First-principles data

With r2SCAN+U, we obtain for Ba3NiRu2O9(10-10) in P63/mmc (terminated by a half layer of Ba2Ni2 over O, from the bulk band edges) a valence band maximum below the vacuum level of 4.08 eV.
With DFT-r2SCAN, we obtain for A15 V3As(100) in Pm-3n (terminated by a half layer of V over V2As) an electron work function of 3.78 eV.